Simulation summary

DFT (r2SCAN) predicts that Mo3Ti7Sc2N15 [#12] (non-spin-polarized) has an E_f of -1.51 eV per atom. rev-vdW-DF2 predicts that HfTi2S6 [P-31m] has an E_f of -1.46 eV per atom.